Calculated properties

* C dangling bond with three Si back bonds near the interface of SiO$_2$ on 4H-SiC{0001} polar faces, 0.9 Å inside 4H-SiC from interface 2, SiO$_2$/4H-SiC on the (000-1) C face: HISS (remark: one site in one model; one charge is only metastable; the same calculation in HSE06 failed its lab check) +1/0 CTL referenced to the 4H-SiC VBM -0.10 eV